Q: What does PBEsol give for atomic oxygen adsorbed on the (111) surface of Rh (space group Fm-3m) (unreconstructed, with the B step (close-packed, with a triangular microfacet), on the vicinal (332) surface with terraces 12.3 Å wide, one O per 8.0 Å of step, with O at the step, bonded to 2 Rh of the step's edge and 1 Rh of the step's foot) (remark: not checked against measurements; on a coarse k-mesh; may be a saddle)?
A: The energy above its best site at the step is 0.46 eV.

Task: estimate the PBEsol result for atomic hydrogen adsorbed on the (0001) surface of Ru (space group P6$_{3}$/mmc) (unreconstructed, with the A step (close-packed, with a square microfacet), on the vicinal (01-19) surface with terraces 10.5 Å wide on average, between A and B steps in turn, one H per 8.1 Å of step, with H at the step, in an hcp hollow, bonded to 2 Ru of the step's edge and 1 Ru of the terrace) (remark: not checked against measurements; on a coarse k-mesh; may be a saddle).
Answer: energy above its best site at the step 0.06 eV